Simulation summary

* tetragonal Sc₆Ni₂Ga₃Sn (I4mm, No. 107): MACE-MPA-0 (machine-learned potential) Voigt–Reuss–Hill shear modulus 27.85 GPa, VRH-averaged elastic modulus E 74.88 GPa, elastic constant C11 129.2 GPa, elastic constant C12 43.98 GPa, elastic constant C13 73.97 GPa, elastic constant C33 84.07 GPa
* monoclinic Pb₃Ge₅Se₂Te₆ (Cm, No. 8): PBEsol Pb-site bond length averaged over the 6 nearest neighbours 3.169 Å
* CsCl-type BaS, at 6 GPa: r²SCAN computed min. direct gap 1.776 eV; vs lab value: BaS (NaCl type, Fm-3m) at ambient pressure: smallest direct gap 3.94 eV (single crystal, 2 K, direct gap at X point)
* trigonal Ta₂WS₄Te₂ (P3m1, No. 156): r2SCAN+D3(BJ) (remark: doubtful: it includes the strain energy of another functional's geometry) formation energy -0.9 eV per atom
* tetragonal Hf₄NbN₄ (I4/m, No. 87), at 5 GPa: PBEsol atomic volume 12 Å³/atom
* In2Ga2PAsSb2 (Amm2): PBEsol formation energy -0.1 eV per atom
* C7H6ClNO2 (P-1): optB86b-vdW computed E_gap 3.5 eV
* monoclinic ZrTi₃Si₃Ge (Pm, No. 6): r²SCAN a-axis lattice constant 5.120 Å, b-axis lattice constant 3.654 Å, c-axis lattice parameter 7.232 Å, calculated density 5.138 g/cm³, mean distance to the closest neighbouring atom 2.524 Å, β angle of the conventional unit cell 110.7 degrees
* hexagonal perovskite BaNiO₃: TPSSh computed E_gap 2.6 eV
* NaLaPb2O6 (P4/mmm): r²SCAN formation energy -1.7 eV per atom
* cubic CoPd₇ (Fm3̄m, No. 225): HSE06 computed E_gap 0.0 eV
* tetragonal BaZnIn₆ (P4/mmm, No. 123): HSE06 computed E_gap 0.0 eV
* monoclinic K₄Au₄SnGe (C2, No. 5): PBEsol density of states within about 0.2 eV of the Fermi energy 0.255 states/eV per atom
* orthorhombic MnFePtCo (Imm2, No. 44), -1.2% uniaxial strain along [100]: HSE12s (remark: doubtful: it relaxed to a cell whose proportions differ from the given one's by over 8%) density of states within about 0.4 eV of the Fermi energy 0.322 states/eV per atom, largest local spin magnetic moment μ_spin 4.460 Bohr magnetons, E_strained − E_unstrained 3.112 meV per atom, uniaxial stress σ (positive in tension) -2.525 GPa
* trigonal BaScRhO₆ (P312, No. 149): MACE-MPA-0 (machine-learned potential) atomic volume 16 Å³/atom
* hexagonal K₂Cu (P6/mmm, No. 191): HSE06 computed E_gap 0.0 eV